Calculated properties

GFN1-xTB (tight binding) gives gallium phosphide (space group P6₃mc, No. 186) (with the lattice vectors of InP) a compression modulus of 29 GPa. In the lab, unstrained GaP (zincblende, F-43m) shows a bulk modulus of 88.7 GPa.
PBE predicts that Li3NbS4 (space group P-43m) has a compression modulus of 12 GPa.